Computed values

Formula, Space group, Case, Functional, Remark, Substitution energy [eV]
Cu₃SSe₂, "Cmcm, no. 63", "Cl(Se) center, 1 in every 12 substituted", r²SCAN, doubtful: it includes the strain energy of another functional's geometry, 0.1
zirconium molybdenum telluride ZrMo₃Te₈, "Pm, no. 6", "In(Mo) center (site 2 of 3), 1 in every 6 substituted", r²SCAN, doubtful: it includes the strain energy of another functional's geometry, 1.3
B₃InP₂Sb₂, "R3m, no. 160", "Sn(In) center, 1 in every 4 substituted", PW91, doubtful: it includes the strain energy of another functional's geometry, 0.8
indium gallium aluminum nitride In₂Ga₃AlN₆, "P3m1, no. 156", "C(N) center (site 2 of 6), 1 in every 18 substituted", MACE-MPA-0 (machine-learned potential), -, 2.9
Al7P2As5, R3m, "Sn substituting for Al (site 1 of 7), 1 in 21", PBEsol, doubtful: it includes the strain energy of another functional's geometry, 1.7
CHfN₂Nb₂, "P-3m1, no. 164", "Na(Hf) center, 1 in every 4 substituted", PBEsol, -, 1.8
Au₃Cu₅Sn₈ intermetallic, "P2/m, no. 10", "Pb(Sn) center (site 3 of 4), 1 in every 16 substituted", r²SCAN, -, 0.2
BaThBr6, Pmma, "La substituting for Th, 1 in 4", r2SCAN+D3(BJ), -, 1.2
ordered Ga₀.₈Al₀.₂Sb, "Cm, no. 8", "P(Sb) center (site 1 of 5), 1 in every 15 substituted", MACE-MPA-0 (machine-learned potential), -, -0.3
ordered Ge₁.₅Si₁.₅C, "P3m1, no. 156", "Al(Si) center (site 2 of 3), 1 in every 12 substituted", PET-OMAD-S (machine-learned potential), -, -1.1
ZnS, Cm, "Cd substituting for Zn (site 2 of 5), 1 in 15", vdW-DF-cx, doubtful: it includes the strain energy of another functional's geometry, 0.5
ordered Si₁.₅Ge₀.₅C, "P2₁, no. 4", "N(C) center (site 1 of 2), 1 in every 8 substituted", PBEsol, -, -0.7
zirconium carbosulfide MAX phase, -, "Si(C) center, 1 in every 8 substituted", LDA, doubtful: it includes the strain energy of another functional's geometry, 2.2
niobium molybdenum boride NbMoB₄, "P6/mmm, no. 191", "Ta(Nb) center, 1 in every 4 substituted", PET-OMAD-S (machine-learned potential), -, 0.1
Co₂Al₅ intermetallic, "P6₃/mmc, no. 194", "Ni(Al) center (next to 10 Al and 3 Co), 1 in every 20 substituted", PBEsol, -, 0.6
La2NP, R-3m, "C substituting for N, under +1% of biaxial strain in the (0001) plane ({111} on the underlying cubic axes), 1 in 7", SevenNet-0 (machine-learned potential), -, 2.9
scandium silver germanide ScAgGe, "P31m, no. 157", "Ga(Ge) center (next to 6 Ag and 3 Sc), 1 in every 18 substituted", SevenNet-l3i5 (machine-learned potential), -, 0.1
indium gallium aluminum arsenide InGaAlAs₃, "Pm, no. 6", "Pb(Al) center (site 1 of 2), 1 in every 4 substituted", LDA, doubtful: it includes the strain energy of another functional's geometry, 1.7
C₂MoSi, "P-4m2, no. 115", "Sb(Mo) center, 1 in every 8 substituted", PBE, -, 0.9
fcc silver, -, "Cu(Ag) center, 1 in every 27 substituted", PBEsol, -, 0.4
calcite-type AlBO3, -, "zinc replacing boron, substituted fraction x = 1/8", MACE-MPA-0 (machine-learned potential), -, 5.9
Ge₂O₆Sn, "C2/c, no. 15", "Sb(Sn) center, 1 in every 4 substituted", revPBE+D3, doubtful: it includes the strain energy of another functional's geometry, 1.7
B20 ruthenium monosilicide, -, "Cu(Ru) center, 1 in every 32 substituted", r²SCAN, -, 1.3
monoclinic molybdenum ditelluride, -, "Se(Te) center (site 3 of 4), 1 in every 16 substituted", PBE+D3(BJ), -, -0.5
ordered Ga₀.₅Al₀.₅As, "P3m1, no. 156", "Pb(Al) center (site 3 of 3), 1 in every 12 substituted", PET-OMat-S+D3(BJ) (machine-learned potential), -, 1.8
AsGa₃Sb₂, "I-4m2, no. 119", "Sn(As) center, 1 in every 5 substituted", PET-OMat-S (machine-learned potential), -, 0.7
yttrium scandium indium nitride Y₂ScInN₄, "P2/m, no. 10", "Zr(Y) center (site 1 of 2), 1 in every 8 substituted", MACE-MPA-0 (machine-learned potential), -, 0.1
Hf2SSe3, P-3m1, "As substituting for S, 1 in 6", LDA, doubtful: it includes the strain energy of another functional's geometry, 2.5
boron nitride (BN), -, "Sn(B) center in a sheet, 1 in every 16 substituted", PBEsol, -, 6.0
ordered Ge₂.₅Si₂.₅C, "Pm, no. 6", "Sb(Ge) center (site 2 of 5), 1 in every 20 substituted", PBE, doubtful: it includes the strain energy of another functional's geometry, 0.4
PtCuAl3, P3m1, "Pd substituting for Pt, under +2% of biaxial strain in the (0001) plane, 1 in 9", r²SCAN, -, 0.7
fluorite-type niobium dihydride, -, "C(H) center, 1 in every 16 substituted", SevenNet-0 (machine-learned potential), -, 1.0